At the PBE+D3(BJ) level, a neutral V-on-Mo antisite in MoVSSe3 (space group P3m1) (24-atom cell) shows a mean outward shift of the defect site's first shell of neighbours of -0.045 Å and a largest shift of a host atom of 0.051 Å.
According to PBE, the neutral V$_{Ge}$ defect (site 3 of 3) in SnSi$_{3}$CGe$_{3}$ (space group R3m, rhombohedral) (supercell of 32 atoms) has a mean outward shift of the defect site's first shell of neighbours of -0.076 Å and a largest shift of a host atom of 0.456 Å.
According to PBE, a neutral Al-on-As antisite (next to 3 Al and 1 Ga) in InGaAlAs3 (space group P3m1) (24-atom cell) has a mean outward shift of the defect site's first shell of neighbours of 0.073 Å and a largest shift of a host atom of 0.117 Å.
At the PBE level, the neutral Sn$_{Cd}$ defect in Pt$_{2}$CdSn intermetallic (space group P$\bar{6}$m2, hexagonal) (supercell of 32 atoms) shows a mean outward shift of the defect site's first shell of neighbours of -0.058 Å and a largest shift of a host atom of 0.070 Å.